[HSE06] MoB₂O₆ (C2): theoretical least direct gap = 5.86 eV, theoretical band gap with spin-orbit coupling = 5.85 eV, density = 2.47 g/cm³, energy above competing phases = 50 meV/atom